Q: What does evGW@r2SCAN give for orthorhombic AsCa₂MgSb (space group Cmc2₁, orthorhombic)?
A: The theoretical band-gap energy is 2.20 eV.

Task: estimate the HSE03+SOC result for the (1 0 0) face of orthorhombic nickel bismuthide (NiBi) (space group Cmcm, orthorhombic) (d_slab = 3.7 Å).
Answer: theoretical band-gap energy 0.00 eV
In experiments on bulk NiBi (B8_1, P63/mmc), the band gap is 0 eV (a metal, no gap).

Q: What does PBE0@PBE give for the (1 1 1) face of vacancy-ordered double perovskite cesium hexachlorotellurate(IV) (d_slab = 18.1 Å)?
A: The E_vac − E_VBM is 6.91 eV.

Task: estimate the MS0 result for As_O (next to 1 W) in wolframite-type magnesium wolframate (substitution level 1/16).
Answer: cell spin magnetic moment 1 μB and largest single-site spin moment (m_max) 0.587 μB

Task: estimate the WC result for the (1 0 0) face of orthorhombic AlAsGa₃P₃ (space group Pmm2, orthorhombic) (d_slab = 9.7 Å).
Answer: theoretical band-gap energy 0.85 eV

Task: estimate the BEEF-vdW result for cubic manganese aluminum (MnAl) (space group Pm3̄m, cubic).
Answer: density of electronic states g(E) within roughly 0.4 eV on either side of the Fermi level 1.006 states/eV per atom, spin polarization P close to the Fermi level -32.78 % and largest single-site spin moment (m_max) 2.545 μB
Measurements on MnAl (τ, P4/mmm) find an ordered moment of 1.94 μB (for Mn).

Task: estimate the HSE06 hybrid DFT result for orthorhombic O₆ScY₃ (space group Cmc2₁, orthorhombic).
Answer: theoretical largest spacing between adjacent energy levels near the Fermi level 5.405 eV and theoretical HOMO-LUMO energy gap ΔE_HL 5.405 eV

Q: What does r2SCAN+SOC give for the (010) surface of La2CuSn6 (space group Amm2) (8.9 Å film)?
A: The electron work function is 3.97 eV.

Task: estimate the DFT (PBEsol) result for tetragonal RuSn₃Y (space group I4mm, tetragonal).
Answer: density of electronic states g(E) within roughly 0.4 eV on either side of the Fermi level 0.406 states/eV per atom

Q: What does DFT (PBEsol) give for rhombohedral Cu₂LaNi (space group R3m, rhombohedral)?
A: The lowest q = 0 optical phonon frequency ν_opt (minus sign if imaginary) is 68.55 cm^-1.

Task: estimate the HSE06 hybrid DFT result for Hf substituting for La in Ba2LaTaO6 (space group C2/m) (1 in 4) (remark: doubtful: a missing or small moment may come from starting with too little spin, or none).
Answer: theoretical largest spacing between adjacent energy levels near the Fermi level 4.650 eV, cell spin magnetic moment 0.000 μB and largest single-site spin moment (m_max) 0.000 μB

Task: estimate the DFT (PBEsol) result for TiPt3Si6 (space group P3m1).
Answer: volume 15.9 Å3/atom

Q: What does vdW-DF2 give for Pt_Rh in hexagonal LaRh₂Zn₃ (space group P6/mmm, hexagonal) (substitution level 1/12)?
A: The density of electronic states g(E) within roughly 0.4 eV on either side of the Fermi level is 0.494 states/eV per atom.

Q: What does TM give for the (100) surface of SrPt2GaAl (space group I-4m2) (6.3 Å film) (remark: doubtful: it includes the strain energy of another functional's geometry)?
A: The surface energy σ is 1.26 J/m^2.

Task: estimate the HSE06 hybrid DFT result for the (110) surface of Ta5Rh (space group P4/mmm) (4.6 Å film).
Answer: theoretical band-gap energy 0.00 eV

Task: estimate the r2SCAN meta-GGA result for La2Sc2Bi2P (space group I4/mmm).
Answer: volume 28.8 Å3/atom